DFT results

crystal; method; remark; result
Al0.3125Ga0.6875Sb/AlP0.0625Sb0.9375 on GaSb(001); HSE06 + spin-orbit coupling; -; "electron barrier from Al0.3125Ga0.6875Sb into AlP0.0625Sb0.9375 0.147 eV; hole barrier from Al0.3125Ga0.6875Sb into AlP0.0625Sb0.9375 0.360 eV; theoretical E_g(Al0.3125Ga0.6875Sb) 0.984 eV; theoretical E_g(AlP0.0625Sb0.9375) 1.491 eV"
InAs/AlGaSb (Al content 37.5%) interface, (001) orientation, at the in-plane lattice constant of GaSb; HSE06 + spin-orbit coupling; -; "electron barrier from InAs into Al0.375Ga0.625Sb 1.214 eV; hole barrier from InAs into Al0.375Ga0.625Sb -0.419 eV; theoretical E_g(InAs) 0.263 eV; theoretical E_g(Al0.375Ga0.625Sb) 1.058 eV"
InAs/InAlSb (In content 18.75%) interface, (001) orientation, at the in-plane lattice constant of GaSb; HSE06 + spin-orbit coupling; -; "electron barrier from InAs into In0.1875Al0.8125Sb 1.385 eV; hole barrier from InAs into In0.1875Al0.8125Sb -0.340 eV; theoretical E_g(InAs) 0.263 eV; theoretical E_g(In0.1875Al0.8125Sb) 1.307 eV"
Al0.8125Ga0.1875P0.6875Sb0.3125/Zn0.5625Cd0.4375S on Ge(110); HSE06 + spin-orbit coupling; this method failed a lab check: barrier for electrons; electron barrier from Al0.8125Ga0.1875P0.6875Sb0.3125 into Zn0.5625Cd0.4375S -0.378 eV